DFT results

- AlOCl in Pca21: r²SCAN+rVV10 bulk elastic modulus 26 GPa
- Co2Fe3Sb(PO4)6 in P1: r²SCAN+U bulk elastic modulus 143 GPa
- Sc12Ir3Br16 in P-1: r²SCAN+rVV10 bulk elastic modulus 17 GPa
- monoclinic Sc3GeTe2 in No. 15: r2SCAN bulk elastic modulus 70 GPa
- orthorhombic C4H6BF4LiO2 in No. 19: r²SCAN+rVV10 bulk elastic modulus 11 GPa
- rhombohedral La8SnBi3Te4 in No. 166: r²SCAN+rVV10 bulk elastic modulus 56 GPa
- trigonal Mg6AgZn2 in No. 164: r2SCAN bulk elastic modulus 52 GPa
- orthorhombic PrIrGe in No. 62: r2SCAN bulk elastic modulus 118 GPa
- hexagonal YScZn4 in No. 191: r2SCAN bulk elastic modulus 81 GPa
- tetragonal Mn4CuAl5 in No. 123: r2SCAN bulk elastic modulus 104 GPa
- BaPtAl6 in P4/mmm: r2SCAN bulk elastic modulus 79 GPa
- monoclinic Rb2(NH3)2C2 in No. 12: r2SCAN bulk elastic modulus 19 GPa
- LaMn2Pt3 in P6/mmm: r2SCAN bulk elastic modulus 143 GPa
- tetragonal YPd9Sn2 in No. 123: r2SCAN bulk elastic modulus 156 GPa
- triclinic C20H25NO5 in No. 1: r²SCAN+rVV10 bulk elastic modulus 12 GPa
- monoclinic MnV2S6 in No. 12: r²SCAN+rVV10 bulk elastic modulus 43 GPa